Simulation summary

Formula	Space group	Method	Remark	E_f [eV atom⁻¹]
InFeVBr6	P312	HSE06	not the ground state; doubtful: it includes the strain energy of another functional's geometry	-1.0
ScMoSnN	P-6m2	LDA	doubtful: it includes the strain energy of another functional's geometry	-1.0